DFT results

Within rVV10, a free-standing 2D crystal of monoclinic As2S2Se (P2_1/c) (2 layers) is found to have a hole mass (harmonic mean over directions) of 1.569 m_e.
cubic Cs2SiH6 (Fm-3m) was studied in PBEsol, where its hole mass (harmonic mean over directions) equals 1.785 m_e, its shear modulus (Hill average) equals 9.41 GPa, its Young's modulus (Hill average) equals 24.15 GPa, its elastic constant C11 equals 30.29 GPa and its elastic constant C12 equals 12.77 GPa.
monoclinic In2MnZr2S6 (C2/m) was studied in HISS (remark: not the ground state), where its hole mass (harmonic mean over directions) equals 0.376 m_e and its largest spin moment on one atom equals 4.598 μB.
Within r2SCAN, tetragonal Pb4GeSe5 (I4) is found to have a hole mass (harmonic mean over directions) of 0.230 m_e.
monoclinic ordered Mg0.5Hg0.5S (Cm) was studied in WC (remark: doubtful), where its hole mass (harmonic mean over directions) equals 1.179 m_e.
Within SG4, CdSnO3 (P21/m) (remark: doubtful) is found to have a hole mass (harmonic mean over directions) of 0.783 m_e.
Within HSE06, orthorhombic ordered Cd0.75Hg0.25Se0.25S0.75 (Amm2) is found to have a hole mass (harmonic mean over directions) of 0.284 m_e and an energy of mixing from Cd3HgS4 and Cd3HgSe4 in the Amm2 structure of 0.975 meV/atom.
Ca2ZrO4 (Pbam) was studied in r²SCAN+D3(BJ)-ATM, where its hole mass (harmonic mean over directions) equals 1.741 m_e.
tetragonal KHBr2 (I4/mcm) was studied in SCAN, where its hole mass (harmonic mean over directions) equals 1.109 m_e.
monoclinic ZnCdTaN3 (C2/m) was studied in TASK (remark: doubtful), where its hole mass (harmonic mean over directions) equals 0.588 m_e.
Within PBEsol, tetragonal BaMgO2 (P4/nmm) (remark: doubtful) is found to have a hole mass (harmonic mean over directions) of 1.498 m_e.
A sheet of UO2F2 (R-3m) (2 layers) was studied in r²SCAN+D3(BJ), where its hole mass (harmonic mean over directions) equals 4.662 m_e.
cubic Ce2SO3 (Pn-3m) was studied in r2SCAN, where its hole mass (harmonic mean over directions) equals 1.213 m_e.
Within N12, Na6AsPS8 (Pm) (remark: doubtful) is found to have a hole mass (harmonic mean over directions) of 5.306 m_e.
Within MS0, monoclinic CsAsH (C2/m) is found to have a hole mass (harmonic mean over directions) of 0.650 m_e.
Within WC, a free-standing 2D crystal of Sn2GeS2Se4 is found to have a hole mass (harmonic mean over directions) of 0.383 m_e.